Calculated properties

crystal, symmetry, system, method, result
LuHfZr2, Cmmm, at the lattice parameters of ScHfZr2, WC, mean density of states in a window of roughly ±0.2 eV centred on E_F 1.332 states/eV per atom; mean Fermi speed 4.145 10⁵ m/s
Au3Zn, P4/mmm, -, HSE06 hybrid DFT, heat of formation -0.1 eV per atom